First-principles data

Formula, Space group, System, Functional, Result
monoclinic LaO4Ta, -, "uniaxial strain ∥ [100]: +1.5%, transverse dimensions constant", GGA-PBEsol, average nearest-neighbour interatomic distance 2.036 Å; shortest O–neighbor distance in the first coordination shell 1.931 Å; maximum first-shell bond length around oxygen 2.036 Å
ordered Hf0.25Zr0.5Ti0.25O2, #65, "(001) in-plane biaxial strain of -3%, no out-of-plane cell relaxation", GGA-PBE, average nearest-neighbour interatomic distance 1.992 Å; shortest Zr–neighbor distance in the first coordination shell 2.061 Å; maximum first-shell bond length around zirconium 2.076 Å
O6PbY2Zr, #121, in the PbSc2ZrO6 lattice, GGA-PBEsol, average nearest-neighbour interatomic distance 2.102 Å; avg. NN distance at the Y site (6 neighbors) 2.096 Å
N2Zr3, #167, [0001]–[1-100] shear strain: +2.4%, GGA-PBE, average nearest-neighbour interatomic distance 2.258 Å; shortest Zr–neighbor distance in the first coordination shell 2.251 Å; maximum first-shell bond length around zirconium 2.331 Å
ordered SnS0.25Se0.25Te0.5, -, "two-dimensional structure, in the Ge4SSeTe2 lattice", rev-vdW-DF2, average nearest-neighbour interatomic distance 2.788 Å; geometric thickness (center to center of the outermost atoms) 9.262 Å; average distance from the Sn site to its first coordination shell 2.843 Å
MoSeTe, -, two-dimensional structure, GGA-PBEsol, average nearest-neighbour interatomic distance 2.586 Å; geometric thickness (center to center of the outermost atoms) 3.473 Å; lattice parameter along the a axis 3.380 Å; avg. NN distance at the Mo site (6 neighbors) 2.614 Å
Ba3H7Re, #194, in the Sr3ReH7 lattice, GGA-PBEsol, average nearest-neighbour interatomic distance 2.026 Å; average distance from the Ba site to its first coordination shell 2.632 Å
delafossite AgLuO2, #166, "uniaxial strain ∥ [11-20]: +1.5%, transverse dimensions constant", GGA-PBEsol, average nearest-neighbour interatomic distance 2.092 Å; shortest Lu–neighbor distance in the first coordination shell 2.225 Å; maximum first-shell bond length around lutetium 2.235 Å